Computed values

Compound  System  Functional  Remark  ¹⁷O quadrupolar coupling constant C_Q [MHz]
InGaZnO4 (amorphous, quench rate = 3 K/ps)  O atom (bonded to 1 In and 2 Ga at 1.89 to 2.17 Å), defect-free quenched configuration #3  r²SCAN with semicore states  such values missed their lab check; a learned potential made the glass  5.15